First-principles data

decomposition of adsorbed SiCl4 to adsorbed SiCl3 and adsorbed Cl on silicon-terminated NiSi2(111) with 13.0 preadsorbed silicon atoms per square nanometer, 1.15 nm² surface supercell | r²SCAN+rVV10//rev-vdW-DF2 (remark: the same calculation in rev-vdW-DF2 missed its lab check on clean surfaces' barriers; the surface itself rearranges; the saddle is mainly another motion than the bond's breaking) | reverse activation barrier from the separately adsorbed products: 1.65 eV
elementary step SiH2Cl2(ads) → SiHCl2(ads) + H(ads) on PF3-precovered (2.9 nm⁻²) δ-Ni2Si(100) with Ni termination, indexed in the b < a < c setting, 1.05 nm² surface supercell | optB88-vdW//rev-vdW-DF2 (remark: the same calculation in rev-vdW-DF2 missed its lab check on clean surfaces' barriers; the layer rearranges into a higher form than its reference, and a lower one may exist) | reverse activation barrier from the separately adsorbed products: 0.35 eV | transition-state energy referenced to the vapor-phase reactant: -1.42 eV | ΔEa,app (covered − clean), with gas-phase reference states: 0.22 eV